Computed values

We ran LAK on r²SCAN geometries on an O atom (bonded to 2 Ga and 1 Zn; 2.88 Å from the defect) at an O vacancy holding two H (charge +2; as one H on metal and a hydroxyl; the missing O was bonded to 2 In and 1 Ga; nearest metals Ga at 1.8 Å, In at 2.3 Å, In at 2.4 Å, Ga at 3.2 Å and In at 3.4 Å) in low-density a-InGaZnO4 model with ρ = 5.24 g·cm⁻³ (remark: such values missed their lab check; a learned potential made the glass) and found that its ¹⁷O C_Q is 5.10 MHz.